OFR2 run on trigonal Ge1 Si2 Sn1 in P3m1, no. 156, at 1.5 GPa finished: density of states within about 0.2 eV of the Fermi level = 0.105 states/eV per atom
TM run on tetragonal Pt2 Sc1 Sn1 in I4/mmm, no. 139 finished: density of states within about 0.2 eV of the Fermi level = 0.500 states/eV per atom, mean Fermi velocity = 6.123 10⁵ m/s
DFT-HSE06 run on cubic Ge1 Ir1 W1 in F-43m, no. 216 finished: density of states within about 0.2 eV of the Fermi level = 0.656 states/eV per atom, mean Fermi velocity = 4.323 10⁵ m/s, shear modulus (Hill average) = 62.48 GPa, Young's modulus (Hill average) = 172.6 GPa, elastic constant C11 = 305.6 GPa, elastic constant C12 = 210.2 GPa
optB88-vdW run on monoclinic Co2 Fe3 in C2/m, no. 12, +2.4% biaxial strain in the (001) plane, other dimensions held finished: density of states within about 0.2 eV of the Fermi level = 0.830 states/eV per atom, spin polarisation near the Fermi level = -62.29 %, largest spin moment on one atom = 2.598 μB
DFT-PBEsol run on Lu2AsBi in R-3m finished: density of states within about 0.2 eV of the Fermi level = 0.195 states/eV per atom, mean Fermi velocity = 7.028 10⁵ m/s
DFT-r2SCAN run on delta-AuSn finished: density of states within about 0.2 eV of the Fermi level = 0.311 states/eV per atom, mean Fermi velocity = 11.87 10⁵ m/s, Drude plasma energy (mean over directions) = 7.477 eV, Drude plasma energy (in the basal plane) = 7.684 eV, Drude plasma energy (along c) = 7.044 eV, resistivity times mean free path, ρλ (mean over directions) = 11.00 10⁻¹⁶ Ω m²
r²SCAN+rVV10 run on orthorhombic distrontium cuprate in Immm, no. 71, -1% uniaxial strain along [001] finished: density of states within about 0.2 eV of the Fermi level = 0.112 states/eV per atom, energy relative to the unstrained cell = 0.885 meV/atom, uniaxial stress, positive in tension = -2.034 GPa
DFT-r2SCAN run on cubic Mo1 Pd1 Ta2 in Fm-3m, no. 225, on the lattice of Hf2MoPd finished: density of states within about 0.2 eV of the Fermi level = 1.061 states/eV per atom, mean Fermi velocity = 3.417 10⁵ m/s, Drude plasma energy (mean over directions) = 5.213 eV, resistivity times mean free path, ρλ (mean over directions) = 7.466 10⁻¹⁶ Ω m²
DFT-PBEsol run on HfTaAsP in P-6m2 finished: density of states within about 0.2 eV of the Fermi level = 0.417 states/eV per atom, shear modulus (Hill average) = 88.70 GPa, Young's modulus (Hill average) = 225.7 GPa, elastic constant C11 = 242.1 GPa, elastic constant C12 = 112.0 GPa, elastic constant C13 = 129.6 GPa
DFT-PBEsol run on tetragonal Mo5 Sc1 in P4/mmm, no. 123 finished: density of states within about 0.2 eV of the Fermi level = 0.745 states/eV per atom, shear modulus (Hill average) = 92.57 GPa, Young's modulus (Hill average) = 240.8 GPa, elastic constant C11 = 377.7 GPa, elastic constant C12 = 141.4 GPa, elastic constant C13 = 121.0 GPa
DFT-HSE06 run on Ca2Cu2In in Immm, on the lattice of Ba2Cu2In finished: density of states within about 0.2 eV of the Fermi level = 0.362 states/eV per atom
DFT-PBEsol run on orthorhombic O4 Pt1 Ru1 in Cmmm, no. 65, +1.2% biaxial strain in the (001) plane finished: density of states within about 0.2 eV of the Fermi level = 0.627 states/eV per atom, energy relative to the unstrained cell = 3.580 meV/atom, mean in-plane stress, positive in tension = 4.497 GPa
DFT (LDA) run on TaNbC2 in Pmmn finished: density of states within about 0.2 eV of the Fermi level = 0.333 states/eV per atom
DFT-HSE06 run on tetragonal Ga1 Hf1 Sc2 in P4/mmm, no. 123 finished: density of states within about 0.2 eV of the Fermi level = 0.692 states/eV per atom, mean Fermi velocity = 3.846 10⁵ m/s, shear modulus (Hill average) = 53.32 GPa, Young's modulus (Hill average) = 131.7 GPa, elastic constant C11 = 152.9 GPa, elastic constant C12 = 25.28 GPa
HSEsol+SOC run on tetragonal iridium oxide in P4_2/mnm, no. 136, +1.5% uniaxial strain along [001] finished: density of states within about 0.2 eV of the Fermi level = 0.259 states/eV per atom
r²SCAN+SOC run on tetragonal Ca1 Ga4 Mg2 in I4/mmm, no. 139 finished: density of states within about 0.2 eV of the Fermi level = 0.427 states/eV per atom